Calculated properties

GGA-PBEsol predicts that Au2SrBa3O4Br2 in Cm has a formation enthalpy of -2.06 eV atom⁻¹. EAM (force field) predicts that the Ta-Mo compound Ta3Mo5 in Fmmm has an average volume per atom of 16.4 Å³/atom. r²SCAN gives Ba2SnO4 (barium tin oxide) in Pbam a directional harmonic mean hole mass ⟨1/m_h*⟩⁻¹ of 1.793 m₀. GGA-PBEsol gives In5N3As2 in C2 a Hill-averaged shear modulus G_H of 36.91 GPa, an E_Hill of 97.70 GPa, a Poisson's ratio from the Hill-averaged bulk and shear moduli of 0.324, a hardness (Vickers, empirical estimate) of 5.573 GPa, a longitudinal wave speed c_L in a polycrystal of 4.671 km/s and a shear sound speed (polycrystalline) of 2.386 km/s.